Calculated properties

According to transition-state theory on HSE06-D3(BJ)//r²SCAN+rVV10, the reaction O-H* + Ru(tmm)(CO)3 → O-Ru(CO)3(tmm·H)* (Ru(tmm)(CO)3 = tricarbonyl(trimethylenemethane)ruthenium) at a full inhibitor layer of butyltrihydroxysilane (bound by Si(nBu)(OH)3 → SiC4H11O3* + H*; 2.8 per nm²) on methyl-terminated amorphous SiO2 with residual OH (2.8 Si-CH3 and 1.4 OH per nm²), a model of SiOCH (at a gas pressure of 10 Pa, in a 1.45 nm² simulation cell) (remark: not checked against measurements; from a constrained structure, not a true saddle; one patch of a glass that a learned potential made; the product can fall back, so it assumes a further step that takes 1 s; the slab may have a lower form; the true top may be higher; with estimated vibrations) has a log10(r_net / s⁻¹) per site at 150 °C, competing reactions neglected of -26.9, a log10(r_net / s⁻¹) per site at 250 °C, competing reactions neglected of -24.4 and a log10(r_net / s⁻¹) per site at 350 °C, competing reactions neglected of -22.7.
According to transition-state theory on optB88-vdW//r²SCAN+rVV10, the reaction Ru(EtCp)2 → C14H17Ru* + H* (by C-H scission; Ru(EtCp)2 = bis(ethylcyclopentadienyl)ruthenium) at a full inhibitor layer of benzotriazole (bound by benzotriazole → C6H5N3*; 1.9 per nm²) on bare Ru(0001) (1.57 nm² cell, gas at 10 Pa) (remark: not checked against measurements; assumes that the H is carried off; with estimated vibrations) has a log10(r_net / s⁻¹) per site at 150 °C, competing reactions neglected of 4.2, a log10(r_net / s⁻¹) per site at 250 °C, competing reactions neglected of 4.1 and a log10(r_net / s⁻¹) per site at 350 °C, competing reactions neglected of 4.0.
At the transition-state theory on rev-vdW-DF2//r²SCAN+rVV10 level, the reaction Ru(dmbd)(CO)3 → Ru(dmbd)(CO)2* + CO* (Ru(dmbd)(CO)3 = tricarbonyl(2,3-dimethylbutadiene)ruthenium) at a full inhibitor layer of ethanol (bound by EtOH → C2H5O* + ½ H2; 6.7 per nm²), less one molecule per cell, on bare TiN(100) slab (at a gas pressure of 10 Pa, in a 1.78 nm² simulation cell) (remark: not checked against measurements; its electronic state is in doubt; the product can fall back, so it assumes a further step that takes 1 s; with estimated vibrations) shows a log10(r_net / s⁻¹) per site at 150 °C, competing reactions neglected of -22.6, a log10(r_net / s⁻¹) per site at 250 °C, competing reactions neglected of -21.1 and a log10(r_net / s⁻¹) per site at 350 °C, competing reactions neglected of -20.3.
At the transition-state theory on ωB97M-V//r²SCAN+rVV10 level, the reaction O-[C4H12NSi]* + Ru(EtCp)2 → O-Ru(EtCp)* + [C4H12NSi]EtCp (Ru(EtCp)2 = bis(ethylcyclopentadienyl)ruthenium) at a full inhibitor layer of bis(dimethylamino)dimethylsilane (bound by SiMe2(NMe2)2 + H* → SiC4H12N* + C2H7N; 1.8 per nm²), less one molecule per cell, on a-Al2O3 with a surface OH coverage of 7.2 per nm² (at a gas pressure of 10 Pa, in a 1.11 nm² simulation cell) (remark: not checked against measurements; a higher saddle may lie on the way; from a constrained structure, not a true saddle; one patch of a glass that a learned potential made; the slab has a lower form; with estimated vibrations) shows a log10(r_net / s⁻¹) per site at 150 °C, competing reactions neglected of -44.3, a log10(r_net / s⁻¹) per site at 250 °C, competing reactions neglected of -34.8 and a log10(r_net / s⁻¹) per site at 350 °C, competing reactions neglected of -28.7.
At the transition-state theory on HSE06-D3(BJ)//r²SCAN+rVV10 level, the reaction N-H* + HfCl4 → N-HfCl3* + HCl at a full inhibitor layer of methanesulfonic acid (bound by MeSO3H + NH2* → CH3SO3* + NH3; 3.4 per nm²) on a-Si3N4 with an areal density of 4.3 per nm² for NH2 and 4.3 per nm² for NH (at a gas pressure of 10 Pa, in a 1.16 nm² simulation cell) (remark: not checked against measurements; its edge-sharing tetrahedra may be unusually reactive; one patch of a glass that a learned potential made; the slab has a lower form; with estimated vibrations) shows a log10(r_net / s⁻¹) per site at 150 °C, competing reactions neglected of -13.4, a log10(r_net / s⁻¹) per site at 250 °C, competing reactions neglected of -8.4 and a log10(r_net / s⁻¹) per site at 350 °C, competing reactions neglected of -6.2.
At the transition-state theory on rev-vdW-DF2//r²SCAN+rVV10 level, the reaction C4H12NSi* + H2O → C4H13NSi + OH* at a full inhibitor layer of bis(dimethylamino)dimethylsilane (bound by SiMe2(NMe2)2 → SiC4H12N* + C2H6N*; 1.3 per nm²) on bare W(110) slab (at a gas pressure of 10 Pa, in a 1.48 nm² simulation cell) (remark: r2SCAN+rVV10 missed its lab check on layers' densities and losses; the adsorbed product is no minimum; the loss may only thin the layer; the products lie above the transition state; with estimated vibrations) shows a log10(r_net / s⁻¹) per site at 150 °C, competing reactions neglected of -12.1, a log10(r_net / s⁻¹) per site at 250 °C, competing reactions neglected of -5.9, a log10(r_net / s⁻¹) per site at 350 °C, competing reactions neglected of -1.9 and a log10(r_net / s⁻¹) per site at 450 °C, competing reactions neglected of 0.0.
At the transition-state theory on rev-vdW-DF2//r²SCAN+rVV10 level, the reaction O-[C6H11]* + HfCl4 → O-HfCl3* + [C6H11]Cl at a full inhibitor layer of 3-hexyne (bound by hexyne + H* → C6H11*; 2.8 per nm²), less one molecule per cell, on model native oxide of Cu: Cu2O(100), bridging OH coverage 5.6 per nm² (at a gas pressure of 10 Pa, in a 1.43 nm² simulation cell) (remark: not checked against measurements; a higher saddle may lie on the way; a surface atom is drawn up, over an unknown barrier; an unconfirmed saddle; other bonds change too; with estimated vibrations) shows a log10(r_net / s⁻¹) per site at 150 °C, competing reactions neglected of -27.4, a log10(r_net / s⁻¹) per site at 250 °C, competing reactions neglected of -22.2 and a log10(r_net / s⁻¹) per site at 350 °C, competing reactions neglected of -18.6.
According to transition-state theory on optB88-vdW//r²SCAN+rVV10, the reaction MoF6 → MoF4* + F* + F* (in which further bonds part too) on bare TiC(100) slab (at a gas pressure of 10 Pa, in a 1.21 nm² simulation cell) (remark: r2SCAN+rVV10 missed its lab check on sticking probabilities; a lower path may exist; other bonds change too; the saddle covers only part of the step; the saddle may be that of another motion) has a log10(r_net / s⁻¹) per site at 150 °C, competing reactions neglected of 4.2, a log10(r_net / s⁻¹) per site at 250 °C, competing reactions neglected of 4.2, a log10(r_net / s⁻¹) per site at 350 °C, competing reactions neglected of 4.2 and a log10(r_net / s⁻¹) per site at 450 °C, competing reactions neglected of 4.1.
According to transition-state theory on optB88-vdW//r²SCAN+rVV10, the reaction HfI4 → HfI3* + I* at a full inhibitor layer of acetic acid (bound by AcOH → C2H3O2* + ½ H2; 6.7 per nm²) on bare Cu(111) slab (at a gas pressure of 10 Pa, in a 1.48 nm² simulation cell) (remark: not checked against measurements; a higher saddle may lie on the way; from a constrained structure, not a true saddle; the inhibitors move aside, over an unknown barrier; the top may be a constrained point on the way into the layer; with estimated vibrations) has a log10(r_net / s⁻¹) per site at 150 °C, competing reactions neglected of -5.4, a log10(r_net / s⁻¹) per site at 250 °C, competing reactions neglected of -4.8 and a log10(r_net / s⁻¹) per site at 350 °C, competing reactions neglected of -4.3.
At the transition-state theory on rev-vdW-DF2//r²SCAN+rVV10 level, the reaction Hf(NMe2)4 → HfC8H24N4(H)* (in which the surface's O-H bond parts, with what it took from the surface in brackets; Hf(NMe2)4 = tetrakis(dimethylamido)hafnium) at a full inhibitor layer of methanethiol (bound by MeSH + OH* → CH3S* + H2O; 3.3 per nm²), less one molecule per cell, on a-HfO2 with a surface OH coverage of 6.7 per nm² (at a gas pressure of 10 Pa, in a 1.19 nm² simulation cell) (remark: not checked against measurements; one patch of a glass that a learned potential made; the product can fall back, so it assumes a further step that takes 1 s; with estimated vibrations) shows a log10(r_net / s⁻¹) per site at 150 °C, competing reactions neglected of -2.7, a log10(r_net / s⁻¹) per site at 250 °C, competing reactions neglected of -6.2 and a log10(r_net / s⁻¹) per site at 350 °C, competing reactions neglected of -8.5.
At the transition-state theory on optB88-vdW//r²SCAN+rVV10 level, the reaction O-H* + Si3H8 → O-SiH2(SiH3)* + SiH4 on amorphous Si2N2O functionalized with NH2 at 1.7/nm², OH at 3.4/nm² and NH at 3.4/nm² (at a gas pressure of 10 Pa, in a 1.18 nm² simulation cell) (remark: r2SCAN+rVV10 missed its lab check on sticking probabilities; its edge-sharing tetrahedra may be unusually reactive; one patch of a glass that a learned potential made; the slab has a lower form; with estimated vibrations) shows a log10(r_net / s⁻¹) per site at 150 °C, competing reactions neglected of -12.3, a log10(r_net / s⁻¹) per site at 250 °C, competing reactions neglected of -10.2, a log10(r_net / s⁻¹) per site at 350 °C, competing reactions neglected of -8.8 and a log10(r_net / s⁻¹) per site at 450 °C, competing reactions neglected of -7.8.